Calculated properties

Formula	Case	Method	Remark	Harmonic frequency ω [cm-1]
Q³ α-cristobalite SiO2(101) surface (4.9 SiOH nm⁻²)	band of the O-H stretch of OH bonded to Hf (the highest in wavenumber of 3 such; one mode per cell) at the reacting site before the step Hf-O-H* + Ti(OMe)4 → Hf-O-Ti(OMe)3* + MeOH (earlier: HfCl4 binds at O-H and loses Cl as HCl, then H2O replaces the grafted group's Cl with OH, releasing HCl (three times)), in-plane cell area of 1.6 nm²	rev-vdW-DF2	such values missed their lab check in r2SCAN+rVV10	3804